crystal; space group; system; method; calculated band gap [eV]
Nb5W2(100) surface; #139; 6.4 Å thick; HISS; 0.00